According to PBEsol, AlGaMgS₃Se (space group P1, No. 1) (remark: doubtful) has a hole mass (harmonic mean over directions) of 1.282 m_e.

At the PBEsol level, Rb4Cd4O2SeS3 (space group P1) shows a hole mass (harmonic mean over directions) of 0.673 m_e and an energy of mixing from Rb2Cd2OSe2 and Rb2Cd2OS2 in the C2/m structure of 1.638 meV/atom.